Simulation summary

compound & space group & system & functional & remark & result \\
\hline
α-quartz silicon dioxide & P3_221 & zirconium–hydrogen complex (Zr_Si–H_i), spin magnetic moments of 1 and 0 μB in charge states 0 and -1, respectively, metastable in charge state 0 & HSE06 & one charge is never the lowest (negative U) & transition level ε(0/−) measured from the VBM 3.95 eV; transition level ε(0/−) measured down from the CBM 3.87 eV \\
bare, unpassivated (10-10) AlN & - & F atom (bonded to Al of the surface; the lower in binding energy of 2 such; one of 2 alike) of reacted hexafluorobutadiene (split into 3 × F (on Al) and C4F3 (on Al and N)), adsorbate coverage of 1.08 per nm² & r²SCAN ΔSCF on r²SCAN+rVV10 geometries & not checked against measurements; other products may be lower & core-level F 1s binding-energy shift (relative to F bonded to C in gaseous C4F6, a weighted mean over 6 such atoms) -5.39 eV; initial-state part of the F 1s shift (relative to F bonded to C in gaseous C4F6, a weighted mean over 6 such atoms) -4.21 eV; final-state (screening) part of the F 1s shift (relative to F bonded to C in gaseous C4F6, a weighted mean over 6 such atoms) -1.18 eV \\
β-Ga2O3 & C2/m & Al on Ga's site next to Ca on Ga's site, charge +1, spin 1, on the Ga site with 6 O at a mean 2.00 Å and the Ga site with 6 O at a mean 2.00 Å, about C1 symmetry, nucleus: Ga with 6 O at 1.93 to 2.07 Å, 2.07 Å from the atom with the most spin & HSE06 & the isotropic part lacks core polarization & Fermi contact term for ⁶⁹Ga -21.9 MHz; ⁶⁹Ga anisotropic hyperfine parameter b (A∥ = a + 2b) -0.29 MHz \\
polar o-phase (Pca21) HfO2 (101) film with 8 layers of metal ions and vacuum on both sides & - & polar c axis, 1×2 supercell, 3 F⁻ adsorbed on the positive surface and as many O replaced by F on the negative surface per 73 Å² cell & PBEsol on r²SCAN+rVV10 geometries & not checked against measurements; includes the effect of the field from its faces' net charge; the bare film is only metastable & E(modified film + released H2O) − E(bare film + consumed HF), per pair of charges added to the faces -3.354 eV \\
wurtzite zinc(II) oxide & P6_3mc & tellurium replacing oxygen (Te_O), charge +1, spin 1/2, about C1 symmetry, nucleus: Te with 4 Zn at 2.51 to 2.64 Å, part of the defect and with the most spin & HSE06 & the isotropic part lacks core polarization; in a test radical the isotropic part was over 25% off the all-electron value & principal component of the ¹²⁵Te A tensor smallest in absolute value 1145 MHz; ¹²⁵Te hyperfine tensor eigenvalue middle in magnitude 1150 MHz; ¹²⁵Te hyperfine coupling, principal component largest in absolute value -1158 MHz \\
wurtzite GaN & P63mc & Li on Ga's site next to P on N's site, charge +1, spin 1/2, about C1 symmetry, nucleus: N with 1 P at 1.75 Å, 2 Ga at 1.99 to 2.00 Å and 1 Li at 2.00 Å, 1.75 Å from the atom with the most spin & DD-PBE0 on HSE06 geometries & this charge is never the stable one & isotropic ¹⁴N hfcc 1.67 MHz; nitrogen-14 anisotropic hyperfine parameter (A∥ − a)/2 3.49 MHz; ¹⁴N nuclear quadrupole coupling constant 2.99 MHz; spin density integrated over the atom's Voronoi cell 0.061 electrons \\
InGaAs2 & - & primary knock-on gallium atom, CuAu-ordered zinc-blende lattice, recoiling atom coordinated by 4 As, 144-atom supercell at 0 K, launched along [-0.41 -1 -0.02] (41° from the nearest bonded neighbour), 1.3 Å impact parameter on the As atom 4.7 Å ahead, one trajectory, recoil energy 24.8 eV & r²SCAN molecular dynamics & - & t(E_pot,max) 176.7 fs; PKA displacement magnitude Δr at maximum E_pot 3.58 Å; minimum As–As distance reached in the cell 2.08 Å; closest approach between any arsenic atom and any gallium atom in the cell 1.67 Å; closest approach between any arsenic atom and any indium atom in the cell 1.92 Å; minimum Ga–Ga distance reached in the cell 2.17 Å \\
rutile stannic oxide & P4_2/mnm & molybdenum replacing tin (Mo_Sn), charge 0, spin 1, about C2h symmetry, nucleus: Sn with 6 O at 2.05 to 2.07 Å, 3.72 Å from the atom with the most spin, mean of 2 alike & HSE06 & the isotropic part lacks core polarization & principal ¹¹⁹Sn hyperfine coupling constant of smallest magnitude -69.5 MHz; A(¹¹⁹Sn) principal value (middle in magnitude) -69.9 MHz; largest-magnitude principal value of the ¹¹⁹Sn hyperfine tensor -75.0 MHz \\
adsorbate-free Ta (110) facet & - & S atom (bonded to H and C, and to 2 Ta of the surface) of intact adsorbed EtSH, adsorbate coverage of 0.81 per nm² & r²SCAN+rVV10 & at best metastable, as a reacted form is lower & S–H bond length 1.36 Å; S–C bond length 1.85 Å; S–Ta(surf) bond length 2.50 Å; Δz above the uppermost heavy atom of the adsorbate-free surface 2.1 Å \\
O interstitial close to the Si(001)/HfO2 interface & - & 0.7 Å into the Si from interface 1, the upper (001) face of Si against HfO2, bonded to 2 Hf + 1 Si at charge 0, bonded to 3 Hf at charge -2 & HSE06 & one site in one model; a metastable level; includes a wider rearrangement of the stack; its rebonding leaves an atom further out short of a bond; not converged with the cell's size; its depth differs with its charge; this method missed its lab check; includes rebonding & optical (vertical) transition level ε_opt(-1→-2) above the valence band edge of Si 1.18 eV; reorganization energy in the final charge state, q = -1 → -2 0.73 eV; configuration coordinate displacement ΔQ for the -1/-2 transition 10.9 amu^½ Å \\
hydroxyl-terminated MgO(111) with 13.1 bridging OH groups per square nanometer & - & C atom (in C5H7O2, which has no bond to the surface; bonded to 3 H and C; one of 2 alike) of reacted acetylacetone (enol) (split into C5H7O2 (with no bond to the surface) and H (on O)), adsorbate coverage of 1.09 per nm² & HSE06 ΔSCF on r²SCAN+rVV10 geometries & not checked against measurements; other products may be lower & ΔBE(C 1s) relative to the C bonded to 3 H and C in gaseous acacH, average of 2 such atoms -2.41 eV \\
oxidative attack of H2O2 on the Si–Ge bond of the SiF3–Ge(SiH3)3 cluster model of SiGe in water & - & explicit solvation by 3 extra waters, 1 molar etchant, oxidation in more than one elementary step & B3LYP-D4/C-PCM & this method missed its lab check; ωB97M-V's barriers for Ge and SiGe are far above those from measured etch rates & Gibbs free energy increase at 25 °C between the two points that define the ωB97M-V barrier 44.2 kJ/mol \\
calcium disilicide & R-3m & V_Ca–V_Si complex & PBEsol + transition-state theory with r²SCAN vibrations & the same calculation in r2SCAN missed its lab check on diffusion in compounds; the path runs obliquely to this direction & log10 of the defect diffusivity in the basal plane in cm²/s at 300 °C -7.6 \\
ZB gallium(III) arsenide & - & tin–vacancy complex (Sn_Ga–V_As), spin magnetic moments of 1 and 0 μB in charge states +1 and 0, respectively, metastable in charge state +1 & HSE06 & one charge is never the lowest (negative U); such energies were too low in their lab check & vertical transition energy for radiative electron capture, initial charge state +1 0.39 eV; vertical optical ionization energy, electron to the conduction band, initial charge state 0 1.30 eV; optical ionization energy (vertical) for hole detrapping from charge +1 0.96 eV \\
triniobium aluminide & Pm-3n & site-exchange disorder, LRO parameter 0.75, ordered = 1, random = 0 & LDA on PBEsol geometries & - & DOS at E_F 1.0 states/(eV atom); ΔE per atom with respect to the ideal crystal 0.012 eV atom⁻¹ \\
Mg3CdTe4 & P-43m & bismuth replacing cadmium (Bi_Cd), alloy with an ordered atomic arrangement & r²SCAN+rVV10 with HSE06 band edges & such peaks were too low in GaN & free-to-bound emission peak (radiative hole capture, initial q = 0) 1.07 eV \\
bare, unpassivated (100) TiN & - & C atom (bonded to 3 H and O; one of 3 alike) of intact adsorbed Si(nPr)(OMe)3, adsorbate coverage of 0.56 per nm² & r²SCAN+rVV10 & - & smallest bonded C–H distance 1.09 Å; maximum bond distance r_max(C–H) 1.10 Å; C–O bond length 1.41 Å; Δz above the uppermost heavy atom of the adsorbate-free surface 3.0 Å \\
gas-phase ligand exchange Ru(acac)2(CO)2 + SiH(CH3)3 → RuH(acac)(CO)2 + Si(CH3)3(OC(CH3)(CHC(CH3)(O))) & - & acac: acetylacetonate & transition-state theory with Eckart tunneling on r²SCAN-D4//ωB97X-D3(BJ) & not checked against measurements; part of the path wasn't followed, so the barrier may be higher & log₁₀[k_∞(100 °C)/(cm³ molec⁻¹ s⁻¹)] -26.3; log₁₀[k_∞(200 °C)/(cm³ molec⁻¹ s⁻¹)] -24.0; log₁₀[k_∞(300 °C)/(cm³ molec⁻¹ s⁻¹)] -22.5; log₁₀[k_∞(400 °C)/(cm³ molec⁻¹ s⁻¹)] -21.5 \\
B3-type AlN with cation-site occupancies of 16.7% Ca and 16.7% Ge & - & fully relaxed, single Al32Ca8Ge8N48 SQS & HSE06 on r²SCAN+rVV10 geometries & this method missed its lab check & calculated E_gap (counting any defect levels) 3.10 eV \\
tin diffusion along the CSL heterointerface of Ru(0001) and Ti-terminated TiN(111) & - & 16:13 lattice match, 13.9° rotation, strains of 0.3% and 0.3% in TiN & RPBE & the same calculation in r2SCAN missed its lab check; an idealized interface & activation energy for migration of the Sn–vacancy pair on Ru sites along [2-1-10] 2.27 eV; activation energy for migration of the Sn–vacancy pair on Ru sites along [01-10] 2.27 eV \\
oxygen vacancy in amorphous In–Ga–Zn–O (In:Ga:Zn = 5:1:6) & - & S2 (162-atom structural model) & HISS & a learned potential made the glass; not checked against measurements; corrected for the glass's own relaxation & activation energy for long-range migration out of the deepest trap site, charge +2 1.46 eV \\
amorphous In-Ga oxide (In:Ga = 1:5) & - & O atom (neighbours Ga at 1.88 Å (which has 5 O), Ga at 1.91 Å (5 O), In at 2.14 Å (4 O)), defect-free, quenched sample 7, 1 eV broadening, energy scale calibrated to ZnO's measured peak & r²SCAN with half a core hole & such values missed their lab check; a learned potential made the glass & O K-edge absorption onset at a cross section of 0.25 Mb 532.33 eV; O K-edge XAS centroid (528–548 eV) 538.98 eV; E_peak (O K-edge XAS, peak 1 of 3) 535.7 eV; energy of the 2nd of 3 peaks in the O K-edge XANES 540.9 eV; energy of the 3rd of 3 peaks in the O K-edge XAS spectrum 545.3 eV \\
Rh(111) (clean surface) & - & ordered monolayer of the amine C12H27N (R-NH2 → RNH2*, R = dodecyl), 5.36 molecules/nm², 1 per cell & rev-vdW-DF2 & not checked against measurements & SAM formation energy per molecule vs the unfunctionalized surface and gas-phase precursor (negative if exothermic) -1.85 eV; reaction energy per unit area relative to the uncoated surface and gas-phase molecules (negative = favorable) -9.9 eV/nm²; work function Φ of the uncoated substrate 5.46 eV \\
amorphous Ga-Zn mixed oxide with a molar Ga-to-Zn ratio of 2:1 & - & Zn atom (bonded to 4 O; to 5 O without the defect; 2.37 Å from the defect) at an O vacancy holding one H (charge +1; as H on metal; the missing O was bonded to 2 Ga and 1 Zn; nearest metals Ga at 1.6 Å, Zn at 2.4 Å, Ga at 2.4 Å, Ga at 3.1 Å and Ga at 3.1 Å) & r2SCAN & not checked against measurements; a learned potential made the glass; without the cell's charged background, about 0.2 eV higher per unit of positive charge; with the core hole its sign may differ & initial-state chemical shift of the Zn 1s binding energy from its mean in the defect-free film -0.23 eV; Zn 1s binding energy shift in the initial-state approximation, relative to the same atom without the defect 0.44 eV \\